First-principles data

According to transition-state theory on r2SCAN+rVV10, the reaction [C4H9S]* + Zr(NMe2)4 → NMe2* + [C4H9S]Zr(NMe2)3 (Zr(NMe2)4 = tetrakis(dimethylamido)zirconium) at a full inhibitor layer of butanethiol (bound by BuSH → C4H9S* + ½ H2; 5.6 per nm²), less one molecule per cell, on clean TiN (100) facet (in-plane cell area 1.78 nm², pressure of the gas 10 Pa) (remark: not checked against measurements; a higher saddle may lie on the way; from a constrained structure, not a true saddle; other bonds change too; the reference layer relaxed to a lower form; with estimated vibrations) has a log10 kr (reverse reaction, kr in s⁻¹) at 250 °C of 0.3.
According to transition-state theory on optB88-vdW//r2SCAN+rVV10, the reaction Hf(NO3)4 → HfN4O12* (with its ring open) at a full inhibitor layer of bis(dimethylamino)dimethylsilane (bound by SiMe2(NMe2)2 → SiC4H12N* + C2H6N*; 1.3 per nm²) on bare W(110) (1.48 nm² cell, gas at 10 Pa) (remark: not checked against measurements; a product has no bond to the surface, and might desorb; other bonds change too; with estimated vibrations) has a log10 kr (reverse reaction, kr in s⁻¹) at 250 °C of -56.1.